Simulation summary

LiBaCeBr6 in P-31c by hybrid DFT (HSE06) => calculated least direct gap 4.81 eV
C24H26N4O14 in P-1 by r2SCAN+rVV10 => calculated least direct gap 2.82 eV